{"formula": "surface-hydroxylated m-HfO2(001) (7.6 OH_br/nm²)", "case": "C atom (in C9H21O3Ti; bonded to H, O and 2 C; one of 3 alike) of the adsorbed product of the step O-H* + Ti(OiPr)4 → O-Ti(OiPr)3* + iPrOH, coverage 0.95 per nm²", "xc": "PBEsol ΔSCF on r2SCAN+rVV10 geometries", "remark": "not checked against measurements; the product may have lower forms", "core-level C 1s binding-energy shift (relative to C bonded to H, O and 2 C in gaseous Ti(OiPr)4) [eV]": -0.36}